a bilayer of H-MoSTe (Te-Mo-S from the bottom) on H-MoSTe (S-Mo-Te from the bottom) in AbA BaB stacking (sites lettered from the bottom, anions in capitals) was studied in rev-vdW-DF2 (remark: not checked against measurements), where its interlayer shear mode frequency in the rigid-layer approximation equals 21.2 1/cm and its wavenumber of the rigid-layer breathing mode equals 30.0 1/cm.